Compound	Symmetry	lab value	Theory	Remark	ΔH<sub>f</sub> [eV/atom]
LuNi<sub>4</sub>Sn	#65	-	HSE06	-	-0.3
AgCuAl2	I-4m2	-	PET-OMat-S (machine-learned potential)	-	-0.1
ordered Mg<sub>0.2</sub>Cd<sub>0.2</sub>Zn<sub>0.6</sub>S	#160	-	vdW-DF-cx	doubtful: it includes the strain energy of another functional's geometry	-0.9
ordered HgS<sub>0.25</sub>Se<sub>0.5</sub>Te<sub>0.25</sub>	#25	-	MACE-MPA-0 (machine-learned potential)	-	-0.2
AgAu<sub>5</sub>In	#8	-	PET-OMAD-S (machine-learned potential)	-	-0.1
Ti<sub>2</sub>HfRh<sub>3</sub>	#123	-	r2SCAN	-	-0.8
CGeSi<sub>4</sub>	#8	-	LDA	-	0.2
ZrNiAs	#194	-	PBEsol	-	-0.9
SrCo2CuO4	P4/mmm	-	r2SCAN	doubtful	-1.4
TaVB<sub>4</sub>	#191	-	RPA@r2SCAN	-	-0.7
In<sub>5</sub>AlP<sub>2</sub>As<sub>4</sub>	#146	-	SCAN+rVV10	-	-0.3
B2 VRu	-	-	r2SCAN	-	-0.3
MgBePb<sub>2</sub>P<sub>4</sub>	#82	-	LAK	doubtful: it includes the strain energy of another functional's geometry	-0.1
MnRhPtIn	F-43m	-	r2SCAN-L	-	-0.5
rhombohedral double perovskite Ba<sub>2</sub>BiSbO<sub>6</sub>	-	-	r2SCAN+rVV10	-	-2.3
GaAl<sub>5</sub>P<sub>5</sub>Sb	#156	-	optB88-vdW	doubtful: it includes the strain energy of another functional's geometry	-0.6
ordered Cd<sub>0.4</sub>Zn<sub>0.6</sub>Se	#160	-	LDA	doubtful: it includes the strain energy of another functional's geometry	-0.6
BaMgPd<sub>2</sub>	#166	-	PBEsol	-	-0.5
LiSrP	P63/mmc	-	r2SCAN	-	-1.2
Ti<sub>4</sub>CrC<sub>4</sub>	#87	-	HSE06	-	-0.8
CaAgZnSi<sub>2</sub>	#119	-	r2SCAN	-	-0.3
NbRu	#63	-	HSE06	doubtful: it includes the strain energy of another functional's geometry	-0.3
YZnNiGe<sub>2</sub>	#119	-	r2SCAN	-	-0.6
Ta<sub>2</sub>VSi<sub>6</sub>	#21	-	PBEsol	-	-0.6
SrAuZnSi<sub>2</sub>	#119	-	HSE06	-	-0.4
Mg<sub>4</sub>SnC<sub>2</sub>Sb	#187	-	LDA	-	0.3
Ba<sub>2</sub>MgH<sub>6</sub>	#164	-	RPA@r2SCAN	-	-0.6
Sc<sub>2</sub>S<sub>3</sub>	#164	Sc2S3 (Fddd): formation enthalpy -1171.5 kJ/mol (298 K)	PET-MAD-S 1.6+D3(BJ) (machine-learned potential)	-	-2.2
BaTaN<sub>2</sub>	#166	-	PBEsol+SOC	doubtful: it includes the strain energy of another functional's geometry	-1.1
ordered ZnS<sub>0.25</sub>Se<sub>0.25</sub>Te<sub>0.5</sub>	#25	-	vdW-DF-C09	-	-0.3
TaSi7C2Ge6	Imm2	-	TPSS	doubtful: it includes the strain energy of another functional's geometry	0.5
Ni4LiSb	C2/m	-	r2SCAN	-	-0.1